Computed values

MS0 run on D019 Fe3Ge, point defect Ni_Fe, 5.56% Ni substitution finished: density of states N(E) averaged over approximately EF ± 0.4 eV = 0.577 states/eV per atom, degree of spin polarisation around EF = -11.76 %, net magnetic moment of the simulation cell (spin only) = 40.55 μ_B, maximum site-projected spin moment = 2.521 μ_B
HISS+SOC run on SnCsFBr2 (space group P2_1/m, #11), (010) surface plane, 8.7 Å thick film (remark: doubtful: the cells may differ in a second way, such as a distortion that only some of them made, so their differences needn't come from the stated change) finished: valence band maximum below the vacuum level = 6.42 eV
DFT-HSE06 run on PdGd2BaO5 (space group P4/mbm, #127), (101) surface plane, 4.4 Å thick film finished: electron affinity (EA) = 2.30 eV
DFT-PBEsol run on In2PSb (space group P-3m1) finished: lowest zone-center optical phonon frequency (negative if imaginary) = 30.68 cm^-1
DFT-r2SCAN run on TiRh8 (space group I4/mmm) finished: V/N = 13.9 Å^3/atom
B3LYP run on ZnMg2S3 (space group Cc, #9), point defect Cu_Zn, substitution level 1/6 finished: calculated largest gap near EF = 2.554 eV, calculated highest occupied to lowest unoccupied eigenvalue gap = 1.657 eV, net magnetic moment of the simulation cell (spin only) = 1 μ_B, maximum site-projected spin moment = 0.530 μ_B
r²SCAN+rVV10 run on AgPt4 (space group I4/m, #87), (101) surface plane, 9.9 Å thick film finished: surface formation energy = 2.42 J/m²
PET-OMat-S (machine-learned potential) run on SnCdKCs (space group Amm2, #38), neutral point defect v_Cs, vs. pure elements, 32 atoms/cell finished: ΔEf = 0.70 eV
PET-OMat-S (machine-learned potential) run on AlNb2HfC2 (space group P6_3/mmc, #194) finished: heat of formation = -0.69 eV per atom
DFT-PBEsol run on Hf5NbFe4 (space group P4/mmm), (110) surface, 4.4 Å film finished: surface formation energy = 2.14 J/m²
BEEF-vdW run on ZnCd3S2Te2 (space group P3m1, #156) finished: calculated highest occupied to lowest unoccupied eigenvalue gap = 0.111 eV
DFT-r2SCAN run on Au3Ba2 (space group R-3m, #166), neutral point defect v_Ba, 35-atom supercell finished: average outward displacement of the defect's nearest neighbors = 0.041 Å, max. displacement of host atoms = 0.121 Å
DFT-PBEsol run on Fe4ScSi2 (space group P4_2/mnm, #136) finished: V/N = 12.2 Å^3/atom
MS-PBEl run on PtFr2Te2 (space group Immm, #71), neutral point defect v_Pt, vs. pure elements, 35 atoms/cell (remark: doubtful: it includes the strain energy of another functional's geometry) finished: ΔEf = 1.92 eV
DFT-PBEsol run on MgBaSi (space group Pnma, #62), point defect Al_Mg, substitution level 1/8 finished: a = 8.091 Å, cell length b = 4.682 Å, c = 8.321 Å, avg. dopant–NN distance (4 neighbors) = 2.749 Å, atomic volume change ΔΩ/Ω0 = -1.505 %
r²SCAN0 run on Ba2PoMnO6 (space group Fm-3m, #225), neutral point defect v_Po, 40-atom supercell (remark: not the ground state) finished: maximum site-projected spin moment = 3.184 μ_B
DFT-r2SCAN run on Ga3PdRh2Sc3 (space group P-62m, #189), (10-10) surface plane, 12.4 Å thick film finished: average nearest-neighbor distance = 2.621 Å, geometric slab thickness excluding atomic radii = 10.77 Å, minimum interatomic distance = 2.573 Å
DFT-PBEsol run on In4Co2Sc3 (space group P-6, #174), point defect Mn_Co (6-fold site), substitution level 1/6 finished: ΔE_sub = 0.76 eV
DFT-HSE06 run on SnGe6Se2S3Te2 (space group Imm2, #44) (remark: doubtful: it includes the strain energy of another functional's geometry) finished: mixing energy relative to SnGe6Se5Te2 and SnGe6S5Te2 in the Imm2 structure = 6.317 meV atom⁻¹
PET-OMAD-S (machine-learned potential) run on Cd4ZnS3Se2 (space group Cm) finished: incompressibility = 58 GPa
DFT-HSE06 run on CrV3Se8 (space group R-3m, #166), ultrathin sheet, number of layers: 1 (remark: doubtful: the cells may be in different spin or electronic states, so their differences needn't come from the stated change) finished: density of states N(E) averaged over approximately EF ± 0.2 eV = 0.160 states/eV per atom, degree of spin polarisation around EF = 41.87 %, maximum site-projected spin moment = 2.937 μ_B
PBEsol+SOC run on Ni9PtCo2Fe4 (space group Pmmm, #47), point defect Ga_Ni (site 2 of 5), 11.1% Ga substitution finished: density of states N(E) averaged over approximately EF ± 0.4 eV = 0.950 states/eV per atom, net magnetic moment of the simulation cell (spin only) = 19 μ_B, maximum site-projected spin moment = 2.885 μ_B, largest orbital moment magnitude on any atom = 0.073 μ_B
HISS run on CaC4O4 (space group I4_1/amd, #141), (110) surface plane, 4.9 Å thick film finished: electron affinity (EA) = 2.47 eV
DFT-r2SCAN run on CoNbP (space group P-62m, #189), (10-10) surface plane, 5.2 Å thick film finished: average nearest-neighbor distance = 2.354 Å, geometric slab thickness excluding atomic radii = 4.023 Å, minimum interatomic distance = 2.281 Å
DFT-r2SCAN run on Mn4Sr2SiGe3 (space group Amm2, #38) finished: incompressibility = 61 GPa
DFT-HSE06 run on GaNiPdSc (space group F-43m, #216), (110) surface plane, 6.5 Å thick film finished: electron work function = 4.08 eV
DFT-PBEsol run on Fe6CoSi (space group P4/mmm), neutral Fe-on-Co antisite, 32-atom cell finished: density of states N(E) averaged over approximately EF ± 0.4 eV = 0.901 states/eV per atom, degree of spin polarisation around EF = -2.89 %, net magnetic moment of the simulation cell (spin only) = 55.88 μ_B, maximum site-projected spin moment = 2.435 μ_B
SevenNet-l3i5+D3(BJ) (machine-learned potential) run on InAlBP3 (space group Imm2) (remark: doubtful: it relaxed to a cell whose proportions differ from the given one's by over 8%) finished: heat of formation = -0.20 eV per atom
PET-MAD-S 1.6 (machine-learned potential) run on ScAsTe (space group P4/nmm, #129) finished: lowest zone-center optical phonon frequency (negative if imaginary) = 52.74 cm^-1
HISS run on MoTaS3Te (space group Imm2, #44), neutral point defect v_S (site 2 of 3), 24-atom supercell (remark: doubtful: the cells may differ in a second way, such as a distortion that only some of them made, so their differences needn't come from the stated change) finished: density of states N(E) averaged over approximately EF ± 0.4 eV = 0.270 states/eV per atom
GAM run on Ti4AlN3 (space group P63/mmc) finished: calculated highest occupied to lowest unoccupied eigenvalue gap = 0.000 eV
rMS-RPBEl run on wurtzite CdS (space group P63mc), Te substituting for Cd, 1 in 24 finished: ΔE_sub = 2.91 eV